DFT results

Mo3Se4Te2, nanosheet by WC (remark: doubtful: the cell and its end members may not have kept one structure) → mixing enthalpy ΔH_mix with respect to MoTe2 and MoSe2 in the same 2D structure 6.658 meV atom⁻¹